First-principles data

According to PBEsol, neutral Co on the Zn site (CoZn) in CoZnSnO4 (Imma, orthorhombic) (28-atom supercell) has a mean outward relaxation of the nearest neighbours around the defect of -0.027 Å and a maximum host-atom displacement of 0.108 Å. According to LDA (VWN), Ta (Fd-3m) has a D(E) averaged from about 0.4 eV below to about 0.4 eV above EF of 1.074 states/eV per atom. According to PBEsol, a (11-20) film of Ag5Al (about 9 Å thick ({110} on the underlying cubic axes), with Cd for the outermost Ag) (remark: doubtful: a label or description may not fit the structure that was computed) has a substituent–host nearest-neighbor distance in the film of 2.723 Å. According to r2SCAN, Cu5Ge(100) surface (C2/m, monoclinic) (7.6 Å slab) has a surface energy γ of 1.49 J m⁻². According to HISS, CrAu8Ag2 (P-1, triclinic) (remark: not the ground state) has a calculated band-gap energy of 0.00 eV. According to SOGGA, Cu2CdSiSe3Te(010) surface (Cm, monoclinic) (4.1 Å slab) has a calculated Eg (direct) of 1.569 eV. According to PBEsol, Ge2Si5C (Cm, monoclinic) has a D(E) averaged from about 0.2 eV below to about 0.2 eV above EF of 0.080 states/eV per atom. According to vdW-DF-cx, a (110) slab of TiRuRhZn (thickness ~8 Å, Ni replacing the outermost Rh atoms) (remark: doubtful) has a D(E) averaged from about 0.2 eV below to about 0.2 eV above EF of 0.646 states/eV per atom. According to r2SCAN, Au substituting for Ag in SrAg3Se3 (R-3) (1 in 12) has a unit-cell edge length a of 7.527 Å, a cell parameter along the c axis of 22.09 Å, an average bond length at the dopant site (7 nearest neighbors) of 3.024 Å and a relative change in mean atomic volume of 0.376 %. According to PBEsol, the (010) surface of Ba2Pt2In (C2/c) (9.3 Å film) has an E_vac − EF of 2.73 eV. According to PET-OMAD-S (machine-learned potential), BaPt2AsSb (P21/m, monoclinic) has a bulk modulus of 95 GPa. According to BEEF-vdW, MgTi2Ir2(100) surface (P4/mbm, tetragonal) (11.1 Å slab) has a D(E) averaged from about 0.2 eV below to about 0.2 eV above EF of 0.880 states/eV per atom.